At the r2SCAN+rVV10 level, Sr3Al2As4 in Pnnm shows an incompressibility of 48 GPa.

In the lab, Na2S2 (P63/mmc) shows a density of 2.05 g/cm³ (β, Li2O2 type). According to DFT-r2SCAN, β-Na2S2 in P63/mmc, hexagonal has a shear modulus of elasticity of 16.8 GPa, an elastic modulus (E) of 42.0 GPa, a Poisson ratio of 0.25, a density of 2.08 g/cc, a bulk modulus of 27.7 GPa and an A_U of 0.23.

At the DFT-r2SCAN level, RhNb2Ta in Ama2, orthorhombic shows an unscreened free-carrier plasma energy ħω_p of 3.75 eV, a lowest volume plasmon energy E_p of 10.47 eV, a Q_LSP (−ε′/ε″) at 633 nm of 0.14, a solar absorptance at zero transmittance of 33 %, a T_lum (film thickness 10 nm) of 10 % and a width of the photon-energy range with hyperbolic dispersion of 0.00 eV.

According to DFT-r2SCAN, PtNiLa2 in P21/m, monoclinic has a C46 of 3.5 GPa.

At the DFT-r2SCAN level, Hf6Si2P in P-62m, hexagonal shows an average interband dielectric loss factor ε″ over the 800–2500 nm band of 35.

According to DFT-r2SCAN, Zn3Cu4Mg2 in C2/m, monoclinic has a ⟨q_Bader⟩(Mg) of 1.57 e, a ⟨q_Bader⟩(Cu) of -0.58 e and a ⟨q_Bader⟩(Zn) of -0.28 e.

At the DFT-r2SCAN level, Ga2Pt3Pd in Pmc21, orthorhombic shows a reflectance at 450 nm of 51 %, a reflectance at 550 nm of 58 %, a reflectance at 633 nm of 62 % and a reflectance at 650 nm of 62 %.

At the DFT-r2SCAN level, La2NiRh2 in Cmce shows an atomic volume of 21 Å³/atom.